1. magnesium cyanamide (I-4m2, No. 119): r²SCAN net magnetic moment 0.00 μB per atom
2. Ga2Nb3 (P4/mbm, No. 127): r2SCAN+rVV10 net magnetic moment 0.00 μB per atom
3. Ta2Lu3N5 (R-3m, No. 166): r²SCAN net magnetic moment 0.00 μB per atom
4. CdCsSb (P213, No. 198): r²SCAN net magnetic moment 0.00 μB per atom
5. Ni2KS3 (Cmcm, No. 63): r²SCAN net magnetic moment 0.00 μB per atom
6. HfScP2 (R-3m, No. 166): r²SCAN net magnetic moment 0.00 μB per atom
7. potassium nitrite (Cm, No. 8): r2SCAN+rVV10 net magnetic moment 0.00 μB per atom
8. KF3 (I4/mcm, No. 140): r²SCAN net magnetic moment 0.00 μB per atom
9. CaVO2N (P4mm): r²SCAN net magnetic moment 0.00 μB per atom
10. sodium bismuthate (Pnma, No. 62): r²SCAN net magnetic moment 0.00 μB per atom
11. LiAcSb2Te (P4/nmm): r2SCAN+rVV10 net magnetic moment 0.00 μB per atom
12. ScCuCs2I6 (Fm-3m, No. 225): r2SCAN+rVV10 net magnetic moment 0.00 μB per atom
13. AgS (P32, No. 145): r²SCAN net magnetic moment 0.00 μB per atom
14. InLiP2Se6 (P-31c, No. 163): r2SCAN+rVV10 net magnetic moment 0.00 μB per atom
15. NaLi3N (R3m): r2SCAN+rVV10 net magnetic moment 0.00 μB per atom
16. Al2Be7S10 (C2, No. 5): r²SCAN net magnetic moment 0.00 μB per atom
17. ThBe2Te4 (Cccm, No. 66): r²SCAN net magnetic moment 0.00 μB per atom
18. Ge2P2S6 (R-3, No. 148): r2SCAN+rVV10 net magnetic moment 0.00 μB per atom
19. HfRb2As2 (Ibam, No. 72): r2SCAN+rVV10 net magnetic moment 0.00 μB per atom
20. MgAl4Sb5 (I-4): r2SCAN+rVV10 net magnetic moment 0.00 μB per atom
21. 2H-molybdenum diselenide: r2SCAN+rVV10 net magnetic moment 0.00 μB per atom
22. Hg2CaBa2 (P4/mbm, No. 127): r2SCAN+rVV10 net magnetic moment 0.14 μB per atom
23. ZnRuCoB2 (Amm2, No. 38): r2SCAN+rVV10 net magnetic moment 0.00 μB per atom
24. Ir4Na3Ge4 (I-43m, No. 217): r²SCAN net magnetic moment 0.00 μB per atom